When Ti on Si's site next to a vacancy of C in 4H-SiC (P63mc) (on the hexagonal site of C and the quasi-cubic site of Si, net spin 0 μB at charge 0 and 1 μB at charge -1) is calculated with HSE06 (remark: the spin is unsure), the total mass-weighted distortion ΔQ (0/-1) is 1.29 amu^½ Å and the largest atom displacement on changing charge state, 0/-1 is 0.11 Å.
We ran DD-r²SCAN on S substituting for O in monoclinic hafnia (P21/c) (O site in a shell of 3 Hf, mean radius 2.08 Å, charge states +2 and +1 with net moments of 0 μB and 1 μB respectively) (remark: it has rearranged away from the named sites; one charge is never the lowest (negative U)) and found that its total mass-weighted distortion ΔQ (+2/+1) is 4.21 amu^½ Å and its largest atom displacement on changing charge state, +2/+1 is 0.40 Å.
When the Ge-vacancy pair (Ge_Si–V_N) in beta-silicon nitride (N site in a shell of 3 Si, mean radius 1.73 Å, charge states +3 and +2 with net moments of 0 μB and 1 μB respectively) is calculated with DD-r²SCAN (remark: one charge is never the lowest (negative U)), the total mass-weighted distortion ΔQ (+3/+2) is 6.12 amu^½ Å and the largest atom displacement on changing charge state, +3/+2 is 0.69 Å.
We ran HISS on a S substitutional in c-silicon (M_tot = 0 μ_B at q = +2, M_tot = 1 μ_B at q = +1) and found that its total mass-weighted distortion ΔQ (+2/+1) is 0.42 amu^½ Å and its largest atom displacement on changing charge state, +2/+1 is 0.02 Å.
We ran DD-r²SCAN on the Mg-Sn pair (Mg_Si–Sn_Si) in alpha-quartz silicon dioxide (P3221) (spin-polarized, total moment 2 μB at charge state +2 and 1 μB at charge state +1, not the lowest-energy structure but a metastable one at charge state +1) (remark: it has rearranged away from the named sites; the same atoms are lower as another defect) and found that its total mass-weighted distortion ΔQ (+2/+1) is 2.85 amu^½ Å and its largest atom displacement on changing charge state, +2/+1 is 0.29 Å.
We ran DD-r²SCAN on Si substituting for N in wurtzite gallium(III) nitride (P63mc) (M_tot = 0 μ_B at q = +5, M_tot = 1 μ_B at q = +4) (remark: it has rearranged away from the named sites; one charge is never the lowest (negative U); the same atoms are lower as another defect; an unsure charge correction) and found that its total mass-weighted distortion ΔQ (+5/+4) is 5.97 amu^½ Å and its largest atom displacement on changing charge state, +5/+4 is 0.57 Å.
We ran HSE06 on Ca substituting for Zr in monoclinic zirconium dioxide (M_tot = 0 μ_B at q = 0, M_tot = 1 μ_B at q = -1) (remark: one charge is never the lowest (negative U)) and found that its total mass-weighted distortion ΔQ (0/-1) is 6.96 amu^½ Å and its largest atom displacement on changing charge state, 0/-1 is 1.40 Å.
We ran HISS on the H-O pair (H_i–O_i) in InGaZnO4 (IGZO) (P2/m) (cation-ordered structure, total magnetic moment 1 μB for q = +2 and 0 μB for q = +1, metastable configuration at q = +1) (remark: the pair isn't bound at some charges) and found that its total mass-weighted distortion ΔQ (+2/+1) is 4.30 amu^½ Å and its largest atom displacement on changing charge state, +2/+1 is 1.07 Å.